First-principles data

Task: estimate the RPBE result for the NiIn3(0 0 1) surface [Cm] (nonmagnetic calculation).
Answer: surface energy 0.48 J m⁻²